Computed values

Compound; Case; Theory; E_strained − E_unstrained [meV atom⁻¹]; Average in-plane stress (tensile positive) [N/m]
niobium molybdenum telluride NbMoTe4; 2D sheet, +1% biaxial strain in its plane; PET-MAD-S 1.6 (machine-learned potential); 1.839; 0.755